Computed values

Task: estimate the HSE06 ΔSCF on r²SCAN+rVV10 geometries result for an N atom (bonded to 2 C and Ta; one of 3 alike) of intact adsorbed Ta(NMe2)5 on clean monoclinic HfO2(-111) slab (adsorbed at a surface density of 0.76 × 10¹⁴ per cm²) (remark: its lab check passed, but had no case like this; partly dissociated, with a bond stretched by over 18%).
Answer: binding energy Eb of the nitrogen 1s level with respect to the vacuum level of the surface without adsorbates (calibrated to one measured line) 403.31 eV